Q: What does DFT-PBE give for a substitutional Ga impurity at the Si site (GaSi) (site 4 of 4) in TaSi<sub>4</sub>C<sub>5</sub> [P3m1] (1/28 substitution)?
A: The lattice constant a is 3.162 angstrom, the length of lattice vector c is 13.12 angstrom, the mean dopant–neighbour distance over the 4 closest atoms is 2.047 angstrom and the ΔV/V (per-atom volumes) is 0.497 %.